Calculated properties

Pt_i in amorphous Ti38B25N37, relaxation started from the biggest holes in the network, averaged over sites by RPBE on r2SCAN geometries (remark: the same calculation in r2SCAN missed its lab check; a learned potential made the glass; other atoms move most in some hops; some hops don't start from their lowest state; single hops understate the barrier to diffusion) => lowest hopping barrier (single jump) 1.22 eV, E_sol at the TS of the minimum-barrier hop (vs. bulk Pt) 1.80 eV
TiC (titanium monocarbide) (Fm-3m), point defect N_i, N_C plus the kicked-out C atom, p_N2 = 1 bar, competing compounds not considered by RPBE on rescaled r2SCAN geometries (remark: not checked against measurements; the lowest interstitial has a host atom off its site, which may take a high barrier to reach; in the undisturbed crystal it would dissolve less, bind to vacancies much more strongly and perhaps move faster) => log10 of the nitrogen solubility (atoms per host atom) at 100 °C -22.5, log10 of the nitrogen solubility (atoms per host atom) at 400 °C -14.0, log10 of the nitrogen solubility (atoms per host atom) at 800 °C -10.0
amorphous-phase Ga2O3, Ga atom (bonded to 4 O; 3.05 Å from the defect) at an O vacancy holding one H (charge -1; as H on metal; the missing O was bonded to 3 Ga; nearest metals Ga at 1.7 Å, Ga at 1.7 Å, Ga at 2.0 Å, Ga at 3.3 Å and Ga at 3.3 Å) by DFT-r2SCAN (remark: such values missed their lab check; a learned potential made the glass; metals trap two of the electrons; the sign means little, as η is near 1) => gallium-71 quadrupolar coupling C_Q -21.0 MHz, asymmetry ηQ of the quadrupole coupling tensor 0.90
Zn at the coincidence interface of Mo(110) with bcc Ta(110), substituting on the most compressed Mo site, one solute atom per 0.63 nm², matched at 9:8 surface cells, rotated by 19.5°, Ta strained by 1.1% and 1.1% by DFT-r2SCAN (remark: not checked against measurements; an idealized interface, with no sites tried inside the Ta; an atom of the conductor has entered the other material) => segregation energy ΔE_seg from a bulk Mo substitutional site (negative if bound) 0.16 eV
zinc-blende AlAs (F-43m), C on As's site next to a vacancy of As, charge +2, Cs symmetry, local vibrational mode: the 8th highest of 8, mostly of atoms other than the defect's C, in a phonon gap by DFT-r2SCAN (remark: the structure may be metastable in r2SCAN) => modal KE fraction (Al neighbour, 2.04 Å from defect C) 0.25, kinetic energy distribution (KED) fraction for the more strongly contributing of 2 Al atoms located 2.03 Å from the defect C 0.14, KE(Al)/KE(mode) for Al at 2.03 Å from defect C (lower ratio of 2 such atoms) 0.13, mode kinetic energy fraction on the defect C 0.07, modal KE fraction (Al neighbour, 1.95 Å from defect C) 0.07, fraction of the mode's kinetic energy on a nearby As atom 0.06
pyridine adsorbed on GaN(0001), with three Cl for every four top Ga atoms, molecular adsorption, coverage 0.95 nm⁻² by RPBE-D3//r2SCAN+rVV10 (remark: not checked against measurements; the slab has an unscreened polarization field) => E_slab+ads − E_slab − E_ads,free -0.38 eV
Al(C2H5)3 adsorbed on (110)-oriented, Al/Ir-terminated IrAl after prior adsorption of 9.8 F atoms per nm², slab area 1.02 × 10⁻¹⁴ cm² per cell by RPBE//rev-vdW-DF2 (remark: the same calculation in rev-vdW-DF2 missed its lab check on clean surfaces; the surface itself rearranges; an adsorbed state may be short-lived; it may split as it lands; the layer has a lower arrangement that the search missed; the search may have missed a lower arrangement of the layer; may include a further rebuilding of the surface) => chemisorption or physisorption energy (negative if bound) -0.15 eV
rutile germanium oxide, point defect Zn_Ge, charge -1, spin 1/2, about D2h symmetry, nucleus: Zn with 6 O at 1.95 to 2.02 Å, part of the defect and with the most spin by r2SCAN on HSE06 geometries (remark: the isotropic part lacks core polarization) => a_iso(⁶⁷Zn) -47.9 MHz, Zn-67 anisotropic HFCC A_dip (A∥ = A_iso + 2A_dip) -23.4 MHz
•N≡Ga3 dangling bond with an added F, near the interface of SiO2 on polar-face Al0.25Ga0.75N, in the Al0.25Ga0.75N, 1.1 Å away from interface 2 with SiO2, nitrogen face (000-1) by DFT-r2SCAN (remark: one site in one model; one charge is only metastable; a lower structure may be missing; the passivant also bonds to other atoms; a nearby site is lower; a lower state of another sort isn't counted; the same calculation in HSE06 missed its lab check) => +1/0 CTL relative to the Al0.25Ga0.75N VBM -0.81 eV
MgO (magnesia), N_O-Ti_Mg, charge 0, spin 1/2, about C4v symmetry, nucleus: Ti with 1 N at 1.89 Å and 5 O at 2.13 to 2.20 Å, part of the defect and with the most spin by r2SCAN on HSE06 geometries (remark: not checked against measurements) => ⁴⁷Ti quadrupolar coupling constant 1.81 MHz
free-standing (100) slab of antipolar orthorhombic (Pbca) Hf0.5Zr0.5O2 with 6 cation layers, indexed with a = 10.0 Å, b = 5.2 Å, c = 5.1 Å, alternating Hf/Zr planes, +1.5% in-plane biaxial strain, unpassivated by r2SCAN+rVV10 (remark: not checked against measurements; it may have no barrier to the lower form; only metastable) => surface energy per unit area (mean of both faces, relative to the equally strained crystal) 2.13 J m⁻², energy difference ΔE relative to the undeformed monoclinic (P21/c) bulk crystal 648.1 meV per cation, E_rel with respect to the lowest minimum located for this film 61 meV per cation, absolute difference in E_vac between the top and bottom surfaces 0.00 eV
MnCl2(10-14), reaction Mn* + 2 Cl* + en(g) → Mn vacancy + MnCl2(en)(g) (en = ethylenediamine) at a top Mn atom (originally bonded to 5 Cl), periodic surface cell, 1.58 nm² in area by rev-vdW-DF2//r2SCAN+rVV10 (remark: not checked against measurements) => overall energy of reaction per atom etched 0.56 eV
gas-phase silylation reaction SiBr4 + Si2Cl6 → SiBr3SiCl3 + SiBrCl3 by transition-state theory with Eckart tunneling on PBE0-D3(BJ)//ωB97X-D3(BJ) (remark: not checked against measurements) => log₁₀ of the second-order rate constant (cm³ molecule⁻¹ s⁻¹) in the infinite-pressure limit at 100 °C -58.8, log₁₀ of the second-order rate constant (cm³ molecule⁻¹ s⁻¹) in the infinite-pressure limit at 200 °C -49.6, log₁₀ of the second-order rate constant (cm³ molecule⁻¹ s⁻¹) in the infinite-pressure limit at 300 °C -43.6, log₁₀ of the second-order rate constant (cm³ molecule⁻¹ s⁻¹) in the infinite-pressure limit at 400 °C -39.4
Zn segregant at the Ti-terminated Mo(110)/TiN(111) coincidence interface, on the most loosely packed Mo site, 0.98 nm²/solute, 14:13 matched surface cells, rotated 0.8°, TiN strained by 0.2%/-2.7% by DFT-r2SCAN (remark: not checked against measurements; an idealized interface, with no sites tried inside the TiN) => segregation energy ΔE_seg from a bulk Mo substitutional site (negative if bound) -0.15 eV
Ga vacancy near the interface of coherently strained Al0.5Ga0.5N on GaN(0001), 4.2 Å into GaN from interface 2, N-face GaN (000-1) / Al0.5Ga0.5N, 4-fold N coordination by DFT-HSE06 (remark: one site in one model; this method missed its lab check) => 0/-1 CTL relative to the GaN VBM 1.39 eV, energy from the 0/-1 defect transition level up to the GaN CBM 1.82 eV, 0/-1 CTL relative to the Al0.5Ga0.5N VBM 1.65 eV, energy from the 0/-1 defect transition level up to the Al0.5Ga0.5N CBM 2.49 eV, -1/-2 CTL relative to the GaN VBM 1.82 eV, energy from the -1/-2 defect transition level up to the GaN CBM 1.39 eV
Ga3≡N• dangling bond near the HfO2/GaN(0001) interface, 1.1 Å into the GaN from interface 2, the N face, (000-1), of GaN against HfO2, total charge +1, reaction: N-H + H on an anion → bare N + H2 by HISS (remark: one path at one site in one model; the bonds that change differ from those named; may include a change elsewhere in the stack; not checked against measurements) => ΔE of the initial state vs. lone neutral DB, free H2 and one hole at E_VBM(GaN) -5.16 eV
reaction CH3C(CH2)CH2* → tmm* + H* on Al-terminated Ni2Al3(10-11), tmm: trimethylenemethane by RPBE//rev-vdW-DF2 (remark: not checked against measurements) => energy of reaction with all species adsorbed separately -0.46 eV
clean AlN(10-10) slab, surface Al atom (bonded to 3 N, and to Cl of the adsorbate; 0.1 Å below the adsorbate-free surface's top heavy atom) beside reacted SiHCl3 (split into Cl2HSi (on Al and N) and Cl (on Al)), θ = 1.08 nm⁻² by PBEsol ΔSCF on r2SCAN+rVV10 geometries (remark: its lab check passed, but had no case like this; its calibration, in a metal, may not carry over; other products may be lower) => binding energy Eb of the aluminum 2p3/2 level with respect to the vacuum level of the surface without adsorbates (calibrated to one measured line) 77.93 eV
hydroxylated h-La2O3(0001) with 10.0 OH/nm², reaction O-H* + InMe3 → O-InMe2* + CH4 (first ligand exchange), slab model with a 1.20 nm² lateral cell by rev-vdW-DF2//r2SCAN+rVV10 (remark: r2SCAN+rVV10 missed its lab check on barriers) => surface reaction barrier from the adsorbed reactant, E_act 0.75 eV, apparent activation energy (TS relative to the separated reactants) -0.55 eV
clean W(100), one impact of a neutral 25 eV He atom, perpendicular impact, aimed 0.93 Å laterally from a surface W at the very top and 1.44 Å from a deeper W 1.5 Å beneath the top, 0 K slab, at the instant of greatest force on the projectile by RPBE on r2SCAN geometries (remark: not checked against measurements; one trajectory, not a mean) => potential energy V (zero for the slab at rest with the projectile far away) 22.40 eV
a-GaZnO (Ga:Zn = 1:2), Ga atom (bonded to 5 O at 1.86 to 2.03 Å), non-defective cell, melt-quench realization 4 by LAK on r2SCAN geometries (remark: such values missed their lab check; a learned potential made the glass) => gallium-71 quadrupolar coupling C_Q -12.9 MHz
CCO(ads) → C2(ads) + O(ads) on Rh(211) at a CHC precoverage of 3.7 nm⁻², slab area 1.07 × 10⁻¹⁴ cm² per cell by r2SCAN+rVV10//rev-vdW-DF2 (remark: the same calculation in rev-vdW-DF2 missed its lab check on clean surfaces' barriers; the barrier may be too high, as the path starts above the reactants' lowest state; the layer rearranges into a higher form than its reference, and a lower one may exist; the slab's lower magnetic state isn't used) => forward activation barrier from the adsorbed reactant 2.68 eV, reverse activation barrier from the separately adsorbed products 1.58 eV, transition-state destabilisation relative to the clean surface, both energies referenced to the gas (positive = less stable) 1.32 eV
vitreous CaMgSi2O6, reaction Ca-O + H2 → Ca-H + H-O of one molecule with one Ca-O bond, at one 2.45 Å bond picked for a low product, with the attacked Ca bonded to 5 O, and the leaving O to 1 Si, 1 Mg and 1 Ca at angles of 98° and 137° to the bond by r2SCAN+rVV10 (remark: barely checked against measurements; a learned potential made the glass; other bonds change too; probably about 0.2 eV too low, to judge by coupled cluster on molecules; the search is unsure in glasses with a metal; includes the molecule's move from another atom, where it may react more easily) => barrier to reaction from the molecule's energetically most favourable state beside the bond 0.96 eV
a-GaZnO (Ga:Zn = 2:1), O atom (bonded to 2 Ga and 1 Zn; 2.66 Å from the defect) at interstitial H (charge +1; as a hydroxyl; nearest metals Zn at 2.4 Å, Ga at 2.5 Å, Ga at 2.8 Å, Ga at 2.8 Å and Ga at 2.9 Å) by LAK on r2SCAN geometries (remark: such values missed their lab check; a learned potential made the glass; includes a lasting rearrangement of the glass; the sign means little, as η is near 1) => ¹⁷O quadrupole coupling C_Q (eQV_zz/h) 4.45 MHz